| compound | symmetry | case | theory | result |
|---|---|---|---|---|
| stannite Ag2ZnGeS4 | - | in the Ag2ZnSnS4 lattice | r²SCAN | mean distance to the nearest neighbour 2.371 Å; mean distance from the Ge site to its 4 nearest neighbours 2.270 Å |
| LiNa7O4 | C2/m | in the LiAg7O4 lattice | GGA-PBEsol | mean distance to the nearest neighbour 2.124 Å; mean distance from the Na site to its 2 nearest neighbours 2.309 Å |
| In3GaN4 | Pm | in the In3AlN4 lattice | r²SCAN | mean distance to the nearest neighbour 2.040 Å; mean distance from the Ga site to its 4 nearest neighbours 1.981 Å |
| Ge2Sb2SeTe4 | Cm | under biaxial strain of -4.5% in the (010) plane, other dimensions fixed | GGA-PBEsol | mean distance to the nearest neighbour 2.779 Å; shortest distance from Sb to its first shell of neighbours 2.703 Å; longest distance from Sb to its first shell of neighbours 3.056 Å |